{"formula": "Ba2CuAuN", "sg": "P21/m", "xc": "r2SCAN+rVV10", "shortest Cu–N distance [Å]": 1.85, "shortest Cu–Au distance [Å]": 2.53, "shortest Ba–N distance [Å]": 2.58}